crystal	case	theory	result
gaseous YHEt2	name: diethylhydridoyttrium	ωB97X-D3(BJ)	centre-to-ligand Y–H distance 2.024 Å; centre-to-ligand Y–C distance 2.316 Å; ∠C–Y–C 117 deg; C–Y–H angle 119 deg
gaseous YH(NHMe)2⁺	doublet, cation of: hydridobis(methylamido)yttrium	ωB97X-D3(BJ)	centre-to-ligand Y–H distance 1.951 Å; length of the shortest bond between central Y and ligand N 2.054 Å; center-to-ligand d_max(Y–N) 2.374 Å; minimum bond angle θ(H–Y–N) 100 deg; ∠(H–Y–N)_max 116 deg; ∠N–Y–N 98 deg